Calculations on C10H8N4I4 (P-1, No. 2) with r²SCAN+rVV10 yield a calculated direct band gap of 1.22 eV and a calculated Eg^SOC of 1.03 eV.

Calculations on PuSO7Te (P2_1/c, No. 14) with HSE06 yield a calculated direct band gap of 3.11 eV.

With r2SCAN, we obtain for MgAl2Si6O16 (P1) a calculated direct band gap of 5.48 eV.

Calculations on PaCdCl6 (R-3, No. 148) with HSE06 yield a calculated direct band gap of 2.99 eV.

With HSE06, we obtain for VTiKF6 (C2/c, No. 15) a calculated direct band gap of 2.86 eV.

Calculations on C7H17NO7S (P-1, No. 2) with r²SCAN+rVV10 yield a calculated direct band gap of 5.91 eV.

Calculations on NASICON-type KHf2P3O12 with HSE06 yield a calculated direct band gap of 7.06 eV, a calculated Eg^SOC of 7.01 eV and a calculated direct gap Eg,dir with spin-orbit coupling included of 7.04 eV.

With HSE06, we obtain for CsAgPmCl5 (C2/c) (remark: 4f levels left out) a calculated direct band gap of 4.69 eV.

With HSE06, we obtain for Li2NiRh2O6 (C2/m) a calculated direct band gap of 0.40 eV.

With HSE06, we obtain for W2ScAgO8 (P1, No. 1) a calculated direct band gap of 3.61 eV, a calculated Eg^SOC of 3.35 eV and a calculated direct gap Eg,dir with spin-orbit coupling included of 3.51 eV.

Calculations on CdHF (Fmmm, No. 69) with HSE06 yield a calculated direct band gap of 0.96 eV and a calculated Eg^SOC of 0.96 eV.

Calculations on sodium germanide (C2/c, No. 15) with r2SCAN yield a calculated direct band gap of 1.17 eV.

With r2SCAN, we obtain for LiK2RbH4 (Cmcm, No. 63) a calculated direct band gap of 3.80 eV.

With r2SCAN, we obtain for SnCsF5 (P4/mmm, No. 123) a calculated direct band gap of 5.66 eV and a calculated Eg^SOC of 5.66 eV.

Calculations on Y2Ba3O6 (I4/mmm, No. 139) with HSE06 yield a calculated direct band gap of 3.99 eV and a calculated Eg^SOC of 3.99 eV.

With r2SCAN, we obtain for PbP2O7 (P21) a calculated direct band gap of 2.57 eV and a calculated Eg^SOC of 2.58 eV.